First-principles data

GaAlNAs (Pmm2), using the GaAlNP cell parameters by DFT-PBE → electronic density of states near the Fermi level (within about 0.2 eV) 0.149 states/eV per atom
fcc scandium(II) hydride, (001) in-plane biaxial strain of +3% by TPSS → electronic density of states near the Fermi level (within about 0.2 eV) 0.242 states/eV per atom, average Fermi velocity 5.571 10⁵ m/s
Sn3Ge4C (P3m1) by DFT (r2SCAN) (remark: doubtful) → electronic density of states near the Fermi level (within about 0.2 eV) 0.081 states/eV per atom
PbSnGeTe₄, sheet, biaxial in-plane strain ε = +0.8% by DFT-PBE → electronic density of states near the Fermi level (within about 0.2 eV) 0.517 states/eV per atom
MnCo₂Ge (Fm3̄m) by DFT (r2SCAN) → electronic density of states near the Fermi level (within about 0.2 eV) 0.319 states/eV per atom, average Fermi velocity 5.357 10⁵ m/s, DOS spin polarization near EF 82.81 %, Hill shear modulus 107.9 GPa, E_VRH 277.3 GPa, C11 307.7 GPa
AuAg3In4 (P3m1), +0.8% uniaxial strain along [0001] by RPBE → electronic density of states near the Fermi level (within about 0.2 eV) 0.309 states/eV per atom
HfZrTiN₃ (P3m1), +1% biaxial strain parallel to (0001), zero out-of-plane strain by DFT-PBE → electronic density of states near the Fermi level (within about 0.2 eV) 0.351 states/eV per atom
AuSn8Sb (C222), +3% biaxial strain in the (100) plane by r²SCAN+rVV10 (remark: doubtful) → electronic density of states near the Fermi level (within about 0.2 eV) 0.494 states/eV per atom
diamond cubic elemental tin, (001) in-plane biaxial strain of +0.75% by r²SCAN+SOC → electronic density of states near the Fermi level (within about 0.2 eV) 0.043 states/eV per atom
Sr₂ZrRuO₆ (I4/m), (001) in-plane biaxial strain of -4.5% by r²SCAN+rVV10 (remark: doubtful: the average over energy may be far from the value at the Fermi level itself, and can even change the other way) → electronic density of states near the Fermi level (within about 0.2 eV) 0.280 states/eV per atom
TaZrC₂ (R3̄m), using the TaNbC₂ cell parameters by DFT-PBEsol → electronic density of states near the Fermi level (within about 0.2 eV) 0.266 states/eV per atom, average Fermi velocity 7.530 10⁵ m/s, Hill shear modulus 239.8 GPa, E_VRH 593.7 GPa, C11 676.4 GPa, C12 197.9 GPa
PdO (palladium monoxide) (F4̄3m) by DFT-PBEsol → electronic density of states near the Fermi level (within about 0.2 eV) 1.632 states/eV per atom, average Fermi velocity 3.003 10⁵ m/s